| Formula | Space group | Case | Theory | Remark | Specific surface energy [J m⁻²] |
|---|---|---|---|---|---|
| (110)-oriented TaCoNiAl surface | F-43m | 4.2 Å film | DFT (r2SCAN) | - | 2.2 |
| (010)-oriented Pt4Pd3 surface | Immm | 7.8 Å film | HISS | doubtful: it includes the strain energy of another functional's geometry | 1.8 |
| (100)-oriented Ti2Ni2Sn surface | P42/mnm | 13.5 Å film | HISS | doubtful: it includes the strain energy of another functional's geometry | 2.2 |
| (10-10)-oriented InBiO2 surface | P63/mmc | 8.7 Å film | hybrid DFT (HSE06) | doubtful: it includes the strain energy of another functional's geometry | 0.6 |
| (100)-oriented Al4Si surface | I4/m | 12.5 Å film | DFT (r2SCAN) | - | 1.1 |
| (110)-oriented Ta3Mo4Cr surface | P4/mmm | 4.5 Å film | DFT-PBEsol | - | 3.0 |
| YNiZn3 | P21/m | (010) surface, 8.0 Å film | DFT (r2SCAN) | - | 1.3 |
| RhSn4 | Ccce | (010) surface, 11.5 Å film | PET-OMAD-S (machine-learned potential) | - | 0.5 |
| (110)-oriented SrCaAuAl surface | Amm2 | 9.4 Å film | DFT-PBEsol | - | 0.7 |
| (001)-oriented pyrite-type GeN2 surface | Pa-3 | 7.0 Å film | revTPSS | doubtful: it includes the strain energy of another functional's geometry | 1.8 |
| (110)-oriented IrRhAl2 surface | Fm-3m | 6.3 Å film | MACE-MPA-0 (machine-learned potential) | - | 1.9 |
| (10-10)-oriented Sc4Rh2CuZn surface | R-3m | 3.9 Å film | SG4 | doubtful: it includes the strain energy of another functional's geometry | 1.6 |
| (001)-oriented Zn2WO4 surface | C2/c | 4.3 Å film | SOGGA | doubtful: it includes the strain energy of another functional's geometry | 0.9 |
| (001)-oriented RhCo surface | C2/m | 17.3 Å film | DFT (r2SCAN) | doubtful: it includes the strain energy of another functional's geometry | 2.2 |
| Y2ZnAl | Fm-3m | (110) surface, 10.0 Å film | DFT-PBEsol | - | 1.2 |
| (100)-oriented MgHg4SeTe4 surface | Imm2 | 6.8 Å film | AM05 | - | 0.2 |
| VMn5Ga4 | P4/mmm | (110) surface, 6.0 Å film | DFT (LDA) | doubtful: it includes the strain energy of another functional's geometry | 2.2 |
| Li3In2 | R-3m | (10-11) surface, 7.8 Å film | DFT (r2SCAN) | doubtful: it includes the strain energy of another functional's geometry | 0.7 |
| (010)-oriented SrPt2InSb surface | P21/m | 9.0 Å film | r2SCAN+SOC | - | 0.8 |
| (100)-oriented Pt8In surface | I4/mmm | 16.8 Å film | DFT (r2SCAN) | - | 2.1 |
| (10-10)-oriented Ti2Co3Si surface | P63/mmc | 4.1 Å film | MACE-MPA-0 (machine-learned potential) | - | 2.5 |
| HgP2 | P43212 | (001) surface, 9.8 Å film | PET-MAD-S 1.6 (machine-learned potential) | - | 0.4 |
| (110)-oriented Ta2WAl surface | P4/mmm | 7.0 Å film | hybrid DFT (HSE06) | doubtful: it includes the strain energy of another functional's geometry | 2.5 |
| (010)-oriented MgCdSeTe surface | Cc | 13.2 Å film | r2SCAN+D3(BJ)-ATM | - | 0.4 |
| (110)-oriented W5Mo4 surface | I4/mmm | 13.3 Å film | DFT-PBEsol | - | 3.3 |
| (0001)-oriented Sc4Ir3 surface | R-3m | 14.6 Å film | DFT-PBEsol | - | 1.1 |
| (10-10)-oriented NaLiNb2Se4 surface | P-3m1 | 6.1 Å film | DFT-PBEsol | - | 1.2 |
| (100)-oriented LuZnSn2 surface | P4/nmm | 4.3 Å film | DFT-PBEsol | - | 0.9 |
| (001)-oriented Ti2Mo surface | I4/mmm | 18.9 Å film | DFT-PBEsol | - | 1.6 |
| SrAu2Al2 | P4/nmm | (100) surface, 6.7 Å film | WC | doubtful: it includes the strain energy of another functional's geometry | 1.1 |
| (010)-oriented PdNiAu2Sn6 surface | P21/c | 9.6 Å film | MACE-MPA-0 (machine-learned potential) | - | 0.5 |
| (010)-oriented Na5InO4 surface | Pmmn | 3.8 Å film | HISS | doubtful: it includes the strain energy of another functional's geometry | 0.8 |